First-principles data

With r2SCAN, we obtain for the oxygen-vacancy–hydrogen complex near the interface of Al$_{2}$SiO$_{5}$-capped GaN(0001) (0.8 Å into amorphous Al$_{2}$SiO$_{5}$ from interface 1 (Ga face, (0001), of GaN)) (remark: one site in one model; a lower structure may be missing; the passivant doesn't stay bonded at the defect; not checked against measurements) an E$_{b}$,H (positive if bound) w.r.t. interstitial H 2.8 Å into amorphous Al$_{2}$SiO$_{5}$ at E$_{F}$ = E$_{V}$(GaN) of -0.66 eV and an E$_{bind}$(H) referenced to H interstitial 2.8 Å deep in a-Al$_{2}$SiO$_{5}$, E$_{F}$ = (E$_{V}$ + E$_{C}$)/2 of GaN, positive for binding of -0.66 eV.